Computed values

Calculations on gaseous SiCl3(hmds) (name: (bis(trimethylsilyl)amino)trichlorosilane) with binary-encounter-Bethe (BEB) theory on Hartree-Fock orbitals with an ωB97M-V threshold (remark: not checked against measurements) yield a total electron-impact ionization cross section at 70 eV of 35.6 Å², a total electron-impact ionization cross section at 100 eV of 34.4 Å², a total electron-impact ionization cross section at 200 eV of 26.9 Å², a total electron-impact ionization cross section at 500 eV of 15.6 Å² and a total electron-impact ionization cross section at 1000 eV of 9.37 Å².